Computed values

rev-vdW-DF2 predicts that the reaction Ir(Me-amd)(CO)2* → Ir(CO)2* + Me-amd* on Ir(111) precovered with 11.2 Al per nm² (1.61 nm² cell, Me-amd: N,N'-dimethylacetamidinate) (remark: this method missed its lab check on clean surfaces' barriers; the surface itself rearranges; the search may have missed a lower arrangement of the layer; it binds differently on the clean surface) has an ETS(covered) − ETS(clean), both relative to the gas phase of -0.87 eV.

r2SCAN predicts that interstitial H near the amorphous Al2O3/β-Ga2O3(-201) interface (4.2 Å into the amorphous Al2O3 from interface 2, bonded to 1 O at charge +1, bonded to 2 Al at charge -1) (remark: one site in one model; its depth differs with its charge; the same calculation in HSE06 missed its lab check) has a U_eff (q = 0) of -2.75 eV.

optB86b-vdW on r²SCAN geometries gives Pt diffusion via vacancies in Nb4N3 in I4/mmm, tetragonal (on Nb's site, paired with a vacancy of Nb) (remark: not checked against measurements) an impurity–vacancy binding energy (positive if attractive) of 0.61 eV.

r2SCAN predicts that a Si dangling bond (backed by three C) with added S near the interface of nitrided SiO2 on the polar faces of 4H-SiC (0.7 Å into the 4H-SiC from interface 1, the Si face, (0001), of 4H-SiC against nitrided SiO2) (remark: one site in one model; the site was built around H, so may be tight; a lower structure may be missing; the passivant also bonds to other atoms; not checked against measurements) has an energy gain on capture of a free S atom (positive if bound) without change of the charge state +1 of 2.44 eV and a S binding energy Eb (vs. free atom, positive = bound, EF at the 4H-SiC VBM) of 2.44 eV.

ωB97X-D3(BJ) gives the product complex in the CrO2Cl + SiH3Cl abstraction channel of the gas-phase CrO2Cl2 + SiH3 reaction (doublet) a Cr-Cl bond length (bond that breaks during the reaction) of 2.36 Å, a Mayer bond order (MBO) of the Cr–Cl bond cleaved during the reaction of 0.48, a r_Si–Cl (bond formed during the reaction) of 2.13 Å and a Si-Cl Mayer bond order (bond formed by the reaction) of 0.85.

LDA on r²SCAN+rVV10 geometries gives a free-standing (101) film of 8 cation layers cut from polar orthorhombic (Pca21) HfO2 (polar axis c, with 3 HF taken up on each face per 36 Å² cell) (remark: not checked against measurements; it may have no barrier to the lower form; sensitive to the arrangement of H; only metastable) a vacuum level offset ΔE_vac (positive polar face minus negative polar face) of -2.25 eV.

r²SCAN+rVV10 gives the band of the bend of OH bonded to Si (the higher in wavenumber of 2 such; one mode per cell) at the reacting site after the step Ge-O-H* + Hf(NMe2)4 → Ge-O-Hf(NMe2)3* + HNMe2 (earlier: GeCl4 binds at O-H and loses Cl as HCl, then H2O replaces the grafted group's Cl with OH, releasing HCl (three times)) on α-cristobalite SiO2(101) slab bearing 4.9 single silanols (≡Si-OH) per square nanometer of surface (1.6 nm² cell) (remark: not checked against measurements; the product may have lower forms) an integrated IR absorption intensity per cell, polarised along the surface normal of 140 km/mol.

r²SCAN on HSE06 geometries predicts that the Sn-Mg pair (Sn_In–Mg_In) in bixbyite indium sesquioxide in Ia-3, cubic (charge +1, spin 1/2, on the In site with 6 O at a mean 2.18 Å and the In site with 6 O at a mean 2.19 Å, about C1 symmetry, nucleus: In with 6 O at 2.11 to 2.29 Å, 2.29 Å from the atom with the most spin) (remark: the isotropic part lacks core polarization) has a Fermi contact hyperfine parameter a of ¹¹⁵In of -59.9 MHz and a ¹¹⁵In dipolar hyperfine coupling T (A∥ = A_iso + 2T) of -2.33 MHz.

HSE06 predicts that a Co atom occupying a Ti lattice site in anatase (titania) (charge -2, spin 3/2, about C2 symmetry, nucleus: O with 2 Ti at 1.83 to 1.91 Å and 1 Co at 2.03 Å, 2.03 Å from the atom with the most spin, mean of 2 alike) has a principal component of A(¹⁷O) with the smallest absolute value of -13.5 MHz, a ¹⁷O principal hyperfine coupling constant (middle by magnitude) of -13.7 MHz, a ¹⁷O HFC principal value Aii (greatest in magnitude) of -19.0 MHz and an A_iso^core(¹⁷O) of 0.86 MHz.

rev-vdW-DF2 predicts that the band of the skeletal bend at N bonded to two C and Ge (mixed with the motion of the slab's own bonds; skeletal bend at Ge bonded to three Ge and N; the lower in wavenumber of 2 such; one mode per cell) at the reacting site after the step Ge-H* + Hf(NEtMe)4 → Ge-NEtMe* + HfH(NEtMe)3 on Ge(100)-(2×1), with one H on each dimer atom (1.3 nm² cell) (remark: not checked against measurements; the product may have lower forms) has an integrated IR absorption intensity per cell, polarised along the surface normal of 0.0 km/mol.

r²SCAN+rVV10 predicts that tungsten(IV) selenide in P63/mmc, hexagonal (2H polytype, in shear on (0001) along [2-1-10], other stresses relaxed) has a modulus of rigidity at low strain of 15.9 GPa.

binary-encounter-Bethe (BEB) theory on G0W0 levels//ωB97X-D3(BJ) gives gaseous B(NMe2) (name: (dimethylamido)boron) (remark: not checked against measurements) an electron-impact ionisation rate coefficient for Maxwellian electrons at kT = 2 eV of 4.1e-16 m³/s, an electron-impact ionisation rate coefficient for Maxwellian electrons at kT = 3 eV of 2.7e-15 m³/s, an electron-impact ionisation rate coefficient for Maxwellian electrons at kT = 5 eV of 1.5e-14 m³/s and an electron-impact ionisation rate coefficient for Maxwellian electrons at kT = 10 eV of 7.3e-14 m³/s.

DD-PBE0 predicts that oxygen interstitial (O_i) in amorphous In-Zn oxide with In:Zn = 5:1 (at a site where it rests at charge 0 as a peroxide ion, with O bonded to In at 2.26 Å, In at 2.33 Å, and O bonded to Zn at 2.06 Å, In at 2.29 Å, In at 2.36 Å) (remark: a learned potential made the glass; not checked against measurements, and a related check on crystals missed; one site in one model; includes a lasting rearrangement of the glass) has a (0/2−) CTL below the CBM of 0.77 eV.

DD-RSH-CAM gives Se on O's site in α-Ga2O3 in R-3c (remark: the host's gap may be too wide) a (5+/4+) CTL above the VBM of 2.19 eV, a (5+/4+) CTL below the CBM of 3.70 eV, a (4+/0) CTL above the VBM of 3.03 eV and a (4+/0) CTL below the CBM of 2.86 eV.

harmonic transition-state theory on r²SCAN+rVV10//rev-vdW-DF2 predicts that the surface reaction RuH(PF3)2_ads → RuH(PF3)_ads + PF3_ads at the Al/Ru-terminated (110) surface of RuAl (remark: the same calculation in rev-vdW-DF2 missed its lab check on barriers; a ligand is bound by another atom than usual; the slab's lower magnetic state isn't used) has a log10 of the reverse reaction rate per site in s⁻¹ at unit coverages and 300 °C of 2.6.

PBEsol on HSE06 geometries predicts that the Y-Y pair (Y_Al–Y_Al) in aluminium nitride (charge -1, spin 1/2, about Cs symmetry, nucleus: Al with 4 N at 1.79 to 1.92 Å, 3.28 Å from the atom with the most spin) (remark: the sign means little, as η is near 1) has a ²⁷Al quadrupolar coupling constant of 4.44 MHz.